Calculated properties

| Formula | Space group | System | Theory | Remark | γ_surf [J m-2] |
|---|---|---|---|---|---|
| CuPt-ordered GaAlAs2(11-20) | R3m, No. 160 | d_slab = 10.0 Å | DFT (LDA) | - | 0.86 |
| AgInSn | P3m1 | (11-20) surface, 3.5 Å film | DFT (LDA) | doubtful: it includes the strain energy of another functional's geometry | 0.68 |
| Pt2Mo-type VNi2(010) | Immm, No. 71 | d_slab = 5.3 Å | MEAM (force field) | - | 2.54 |
| Ta2Co | I4/mcm | (101) surface, 9.7 Å film | revPBE | doubtful: it includes the strain energy of another functional's geometry | 2.91 |
| h-TiAl2(010) | - | d_slab = 18.2 Å | revPBE | doubtful: it includes the strain energy of another functional's geometry | 1.55 |
| tetragonal tungstic oxide(100) | P4/ncc, No. 130 | d_slab = 7.9 Å | PET-OMat-S (machine-learned potential) | doubtful | 0.92 |
| WC-type NbN | P-6m2 | (11-20) surface, 5.9 Å film | DFT-PBE | doubtful: it includes the strain energy of another functional's geometry | 2.85 |
| Pt2Mo-type MoNi2(001) | Immm, No. 71 | d_slab = 3.8 Å | SevenNet-l3i5 (machine-learned potential) | - | 2.64 |
| hexagonal delafossite copper scandium oxide(11-20) | - | d_slab = 8.0 Å | CHGNet 0.3.0 (machine-learned potential) | - | 0.75 |
| CoAg | R-3m | (11-20) surface, 4.0 Å film | MACE-MPA-0 (machine-learned potential) | - | 1.18 |
| TiGeSi(110) | F222, No. 22 | d_slab = 4.2 Å | DFT-PBE | doubtful: it includes the strain energy of another functional's geometry | 1.74 |
| L12 FePd3(111) | - | d_slab = 8.8 Å | MEAM (force field) | - | 1.78 |
| TaPtAl2(010) | Pmc21, No. 26 | d_slab = 11.3 Å | PET-MAD-S 1.6 (machine-learned potential) | - | 2.40 |
| TiWRu2 | P4/mmm | (110) surface, 12.5 Å film | DFT (LDA) | doubtful: it includes the strain energy of another functional's geometry | 2.87 |
| ZrHfO4(100) | I-4m2, No. 119 | d_slab = 8.1 Å | PET-OMat-S (machine-learned potential) | - | 0.93 |
| CaAl2Ge2(11-20) | P-3m1, No. 164 | d_slab = 6.3 Å | PBEsol+D3(BJ) | doubtful: it includes the strain energy of another functional's geometry | 1.26 |